beta-aluminum titanate, uniaxial [010] strain of +2.4% | GGA-PBEsol | softest optical mode frequency at q = 0 (negative if unstable) 156.0 cm-1 | relative permittivity εr (electronic contribution, averaged over directions) 4.170 | orientationally averaged refractive index in the long-wavelength limit 2.042 [measured: unstrained Al2TiO5 (Cmcm): refractive index 2.025 (at 589 nm, least principal value)]
Ba3Sc2ZrO9 (P-3m1), +1.5% biaxial strain in the (11-20) plane | MACE-MPA-0 (machine-learned potential) | softest optical mode frequency at q = 0 (negative if unstable) 72.35 cm-1
HfMoGa (Imma) | GGA-PBEsol | softest optical mode frequency at q = 0 (negative if unstable) 103.6 cm-1 | EPC constant λ 0.474 | electron mean free path λ (300 K) 4.588 nm
In3GaB2As6 (P3m1, #156) | MACE-MPA-0 (machine-learned potential) | softest optical mode frequency at q = 0 (negative if unstable) 29.30 cm-1
HgZn4STe4 (R3m), +0.5% uniaxial strain along [1-100] | PET-MAD-S 1.6 (machine-learned potential) | softest optical mode frequency at q = 0 (negative if unstable) 21.87 cm-1
Pb4SnSTe4 (R-3m) | GGA-PBEsol | softest optical mode frequency at q = 0 (negative if unstable) 32.14 cm-1 | lattice thermal conductivity κ⊥ (normal to c) at 300 K 1.158 W/(m·K)
KNaOsO4 (I-4, #82) | optPBE-vdW | softest optical mode frequency at q = 0 (negative if unstable) 105.2 cm-1
Nb4Mo (I4/m, #87), under biaxial strain of -0.5% in the (001) plane | PET-OMAD-S (machine-learned potential) | softest optical mode frequency at q = 0 (negative if unstable) 136.9 cm-1
NbCr3 (Immm) | HSE12s | softest optical mode frequency at q = 0 (negative if unstable) 194.6 cm-1
YScIn2N4 (P4mm, #99) | HISS | softest optical mode frequency at q = 0 (negative if unstable) 112.4 cm-1
nitrogen (P63/mmc, #194), pressurized to 0.5 GPa | HSE06+D3 | softest optical mode frequency at q = 0 (negative if unstable) -46.36 cm-1
Cs2NaInCl6 (Fm-3m), on the lattice of Cs2AgInCl6 | r²SCAN | softest optical mode frequency at q = 0 (negative if unstable) 41.66 cm-1
Pb2MgI6 (P-31m, #162) | HSE06+D3 | softest optical mode frequency at q = 0 (negative if unstable) 14.58 cm-1
Zr2ZnIn (Pmmm, #47) | GGA-PBEsol | softest optical mode frequency at q = 0 (negative if unstable) 116.0 cm-1 | EPC constant λ 0.368 | electron mean free path λ (300 K) 6.018 nm
Ge3Si5 (R3m), +0.8% uniaxial strain along [0001] | GGA-PBEsol | softest optical mode frequency at q = 0 (negative if unstable) 58.80 cm-1
InAlWO6 (P-31c), +3% biaxial strain in the (0001) plane | GGA-PBEsol | softest optical mode frequency at q = 0 (negative if unstable) 98.94 cm-1 | relative permittivity εr (electronic contribution, averaged over directions) 5.263 | orientationally averaged refractive index in the long-wavelength limit 2.294 | double refraction (ne − no) -0.163
HgCu4 (I4/m, #87) | PET-OMAD-S (machine-learned potential) | softest optical mode frequency at q = 0 (negative if unstable) 106.0 cm-1
Sr2Au3Ge (R-3m, #166) | HSE | softest optical mode frequency at q = 0 (negative if unstable) 32.79 cm-1
PbSnTe2 (R3m, #160), +2.4% axial strain along [1-100] at fixed cross-section | HSE | softest optical mode frequency at q = 0 (negative if unstable) 37.66 cm-1
LaAgOSe (P4/nmm, #129), uniaxial [001] strain of +1% | HSE | softest optical mode frequency at q = 0 (negative if unstable) 42.15 cm-1
barium hexafluorostannate (Fm-3m, #225), under biaxial strain of +0.8% in the (001) plane | HSE | softest optical mode frequency at q = 0 (negative if unstable) 31.80 cm-1
zinc telluride (F-43m, #216), uniaxial [111] strain of +0.5% | r²SCAN | softest optical mode frequency at q = 0 (negative if unstable) 174.5 cm-1 | mean κ_lat (T = 300 K) 19.18 W/(m·K) | lattice thermal conductivity κ⊥ (normal to c) at 300 K 19.15 W/(m·K) | c-axis κ_lat at 300 K 19.25 W/(m·K) | orientation-averaged phonon thermal conductivity at 300 K for isotopically pure material 20.03 W/(m·K) [measured: unstrained ZnTe (F-43m): thermal conductivity 0.18 W/(cm K), or 18 W/(m K) (300 K, lattice part); unstrained ZnTe (cubic, F-43m): thermal conductivity 0.18 W/(cm K) (300 K)]
spinel zinc orthostannate | GGA-PBEsol | softest optical mode frequency at q = 0 (negative if unstable) 106.6 cm-1
Mn3Ni (Pm-3m, #221) | PET-OMAD-S (machine-learned potential) | softest optical mode frequency at q = 0 (negative if unstable) 79.84 cm-1
Ru2NiAl3 (P4/mmm, #123) | HSE | softest optical mode frequency at q = 0 (negative if unstable) 122.2 cm-1
α-GeTe (R3m), +0.75% shear strain between [0001] and [1-100] | r²SCAN | softest optical mode frequency at q = 0 (negative if unstable) 105.2 cm-1
ZrSnSSe3 (P3m1, #156), pressurized to 2 GPa | PET-MAD-S 1.6+D3(BJ) (machine-learned potential) | softest optical mode frequency at q = 0 (negative if unstable) 31.37 cm-1
TiTaNb2 (Pmmm, #47) | SevenNet-l3i5 (machine-learned potential) | softest optical mode frequency at q = 0 (negative if unstable) 88.91 cm-1
Ca4SbTe2Cl (I4/mmm, #139) | GGA-PBEsol | softest optical mode frequency at q = 0 (negative if unstable) 34.28 cm-1
KAgF2 (P63/mmc, #194) | r²SCAN+D3(BJ) | softest optical mode frequency at q = 0 (negative if unstable) 40.22 cm-1 | relative permittivity εr (electronic contribution, averaged over directions) 2.571 | orientationally averaged refractive index in the long-wavelength limit 1.603 | double refraction (ne − no) -0.033
In4AlAs3Sb2 (Cm) | SevenNet-l3i5+D3(BJ) (machine-learned potential) | softest optical mode frequency at q = 0 (negative if unstable) 31.64 cm-1
Sc6Tl2InS3 (C2/m, #12) | GGA-PBEsol | softest optical mode frequency at q = 0 (negative if unstable) 57.43 cm-1